Formula, Space group, System, Functional, Result, expt.
orthorhombic CdCoO₂, Pmc2₁, "collinear AFM, moments changing sign from one (100) plane to the next", PBEsol, volumetric mass density 6.259 g/cc; mean NN distance 1.989 Å, -
Zn3P2, Ia-3, +2% biaxial strain in the (001) plane, PBE, volumetric mass density 4.464 g/cc; mean NN distance 2.390 Å; shortest Zn–X distance (X in the first shell) 2.371 Å; maximum first-shell bond length around zinc 2.760 Å; ε_⊥ (normal to the (001) plane) -1.929 %, "unstrained Zn3P2 (tetragonal, P42/nmc): density = 4.54 g/cm³ (X-ray)"